Simulation summary

r²SCAN gives Ag2IrGa (P4/nmm) a volume of 15.8 Å³ per atom.
r²SCAN gives MgBe8C3N2 (P-3m1) a heat of formation of -0.61 eV/atom.
rev-vdW-DF2 gives Ra2Sb2Te3 (R-3m) a volume of 45.5 Å³ per atom.
r2SCAN+rVV10 gives Cu2SnO5 (C2/c) a ρ of 6.41 g/cm³, an E_hull (compound itself excluded from the hull) of 136 meV/atom and an energy of cohesion of 4.26 eV/atom.
r2SCAN+rVV10 predicts that MoMn3As3 (C2/m) has a ρ of 7.11 g/cm³, an energy of cohesion of 4.01 eV/atom and a N(E_F) of 0.383 per eV per atom.
r²SCAN predicts that CrGa4Ge (I4/m) has a ρ of 6.26 g/cm³, an E_hull (compound itself excluded from the hull) of 171 meV/atom, an energy of cohesion of 3.04 eV/atom and a N(E_F) of 0.35 per eV per atom.
r²SCAN gives Li2Ru2Ge2B (I4/mmm) a volume of 15.6 Å³ per atom.
r²SCAN predicts that NbWMn4 (F-43m) has a ρ of 9.77 g/cm³, an E_hull (compound itself excluded from the hull) of 104 meV/atom, an energy of cohesion of 4.47 eV/atom and a N(E_F) of 1.18 per eV per atom.